Computed values

Y<sub>4</sub>PbS<sub>2</sub> (space group Cmcm) | r2SCAN | compression modulus: 77 GPa
Cd<sub>2</sub>ZnSe<sub>2</sub>S (space group Cmc2<sub>1</sub>) | r2SCAN | calculated density: 5.24 g cm⁻³ | energy relative to competing phases: 23 meV atom⁻¹ | atomisation energy per atom: 2.75 eV/atom
ordered Sb<sub>2</sub>Te<sub>2.5</sub>Se<sub>0.5</sub> (space group Cm) | r2SCAN+rVV10 | formation enthalpy: -0.1 eV/atom
GdO(NO<sub>3</sub>) (space group Aem2) | r2SCAN | largest local moment: 6.85 Bohr magnetons | μ<sub>0M</sub>: 0.00 T | FM stabilisation energy against the most favourable competing order: -4 meV per magnetic atom
In<sub>3</sub>AsO<sub>7</sub> (space group P2<sub>1</sub>/m) | DD-r2SCANH with spin-orbit coupling | calculated band-gap energy: 3.6 eV
KRhSn (space group P4/nmm), neutral vacancy on the Sn sublattice (V<sub>Sn</sub>) | r2SCAN | change in net spin moment caused by a single vacancy: 0.00 Bohr magnetons
BaCr(PO<sub>4</sub>)<sub>2</sub> (space group C2/m) | r2SCAN+U (remark: the magnetic order is undecided) | magnetization M: 0.2 Bohr magnetons per atom
Y<sub>8</sub>Sc<sub>7</sub>SbO<sub>24</sub> (space group P-1) | r2SCAN0 | calculated density: 5.14 g cm⁻³ | energy relative to competing phases: 90 meV atom⁻¹
cubic GeTe (space group Fm-3m) | rev-vdW-DF2 | formation enthalpy: -0.1 eV/atom [experiment: GeTe (R3m): formation enthalpy -32.64 kJ/mol (298 K)]
LaHf<sub>2</sub>N<sub>3</sub> (space group P-3m1) | r2SCAN | shear elastic modulus: 148 GPa | E: 357 GPa
Zn3N4Se (space group Pmn21) | r2SCAN | calculated smallest valence-to-conduction band separation at the same k-point: 1.90 eV
ScIn17Al6O36 (space group P1) | r2SCAN | magnetization M: 0.0 Bohr magnetons per atom
Nb5Ni4P4 (space group I4/m) | r2SCAN (remark: −2.42 eV and −2.06 eV on other faces) | energy of oxygen adsorption with the regularized-restored SCAN (r²SCAN) functional: -2.39 eV
HfTeS (space group P3m1) | r2SCAN+rVV10 | compression modulus: 33 GPa
CaNi<sub>6</sub>Si<sub>4</sub> (space group P-6m2), (10-11)-oriented surface | RPA, on RPBE's structures | CO adsorption energy E<sub>ads</sub> calculated within the random-phase approximation (RPA): -1.68 eV
ZnGa<sub>4</sub>P<sub>4</sub>S (space group R3m) | r2SCAN | magnetization M: 0.0 Bohr magnetons per atom